With DFT-r2SCAN, we obtain for a Ga atom (bonded to 5 O; 3.98 Å from the defect) at an O vacancy holding two H (charge +2; as one H on metal and a hydroxyl; the missing O was bonded to 3 Zn; nearest metals Zn at 1.8 Å, Zn at 2.2 Å, Zn at 2.5 Å, Zn at 3.2 Å and In at 3.7 Å) in melt-quenched amorphous InGaZnO4 (quench rate 270 K/ps) (remark: such values missed their lab check; a learned potential made the glass) a ⁷¹Ga C_Q of 13.8 MHz and an asymmetry parameter of the nuclear quadrupole interaction of 0.11. Calculations on an O atom (in C13H17HfO4; bonded to 2 O) of the adsorbed product of the step O-Hf(MeCp)2(OMe)* + O3 → O-Hf(MeCp)(OMe)(MeCpO3)* (earlier: Hf(MeCp)2Me(OMe) binds at O-H and loses Me as CH4) on silanol-terminated SiO2 (α-cristobalite, (101) face) with 4.9 single ≡Si–OH sites per nm² (0.61 nm⁻² coverage) with HSE06 ΔSCF on r2SCAN+rVV10 geometries (remark: not checked against measurements; the product may have lower forms; less sure, as electrons probably drifted into a level that the hole pulls down) yield a core-level O 1s binding-energy shift (relative to O bonded to 2 O in gaseous O3) of -7.16 eV.